Formula & Theory & Shortest bond from adsorbate Hf to surface N [Å] & Shortest bond from adsorbate Hf to surface Hf [Å] & Shortest bond from adsorbate I to surface Hf [Å] & Hf-I bond length within the adsorbate [Å] \\
\hline
HfI adsorbed on Hf/N-terminated HfN(100) & rev-vdW-DF2 & 2.06 & 3.07 & 3.06 & 2.87 \\